Formula; Case; Method; Remark; Krypton partial charge from Bader analysis [e]; Maximum host-atom displacement [Å]; Deformation energy of the glass [eV]
amorphous MgSiO3 network; one Kr atom, solute at rest in its lowest-energy site in one amorphous cell, centred 2.69 Å from the nearest atom of the solute-free host, minimum solute–host separation r(Kr–O) = 2.85 Å; r2SCAN+rVV10; "a learned potential made the glass; bonds of the glass change; counted from a lower form of the glass"; 0.00; 1.08; 0.09